r2SCAN gives Cd2TiSnO6 (R3) ((0001)-plane biaxial strain: +0.8%) a strain-induced change in total energy of 1.543 meV atom⁻¹ and an average in-plane stress (tensile positive) of 2.620 GPa.
rigid-ion Morse (force field) predicts that BaSrTiSnO6 (P4/nmm) has a B_0 of 160 GPa.
r2SCAN predicts that ordered HgS0.6Se0.4 (I-4m2) (in the Cd5S3Se2 lattice) has a mean NN distance of 2.583 angstrom and a mean distance d_avg of the 4 nearest atoms from the Hg site of 2.592 angstrom.
vdW-DF predicts that NaKNiF4 (I4mm) (remark: doubtful: it includes the strain energy of another functional's geometry) has a formation enthalpy of -2.58 eV per atom.